First-principles data

## α-cristobalite SiO2(101) with 4.9 single silanols per nm², etch step (*O)3SiBr + H2O(g) → (*O)3Si(OH) + HBr(g) (H2O replacing Br), 1.63 nm² cell
transition-state theory on HSE06-D3(BJ)//r2SCAN+rVV10 with a ωB97M-V cluster correction results
remark: r2SCAN+rVV10 missed its lab check on barriers; a higher saddle may lie on the way
log10 of the rate of crossing the barrier in s⁻¹ (from the gas at 1 Torr, per free site, 25 °C): -6.9
log10 of the rate of crossing the barrier in s⁻¹ (from the gas at 1 Torr, per free site, 250 °C): -3.5
log10 of the rate of crossing the barrier in s⁻¹ (from the gas at 1 Torr, per free site, 600 °C): -1.5
log10 of the rate constant of crossing the barrier in s⁻¹ (from the adsorbed state, 25 °C): -5.8
log10 of the rate constant of crossing the barrier in s⁻¹ (from the adsorbed state, 250 °C): 1.5
log10 of the rate constant of crossing the barrier in s⁻¹ (from the adsorbed state, 600 °C): 5.3